Computed values

At the DFT-r2SCAN level, Sr2NiF6 (P-3m1, No. 164) shows a magnetic moment per atom of 0.22 μB per atom.